First-principles data

La₉C₄₈O₈ (space group P3̄m1)
functional: r2SCAN+rVV10
area-averaged γ of the equilibrium crystal shape (ECS): 0.90 J/m^2
fraction of the Wulff shape covered by the predominant {hkl} family: 66 %
flatness of the equilibrium crystal shape: 5.6
elongation of the Wulff shape: 1
Wulff crystal sphericity: 0.60
formation energy of a 5-nanometer particle: -0.661 eV/atom

Th₃Ni₃As₄ (space group I4̄3d)
functional: r2SCAN+rVV10
volume: 19.2 Å3/atom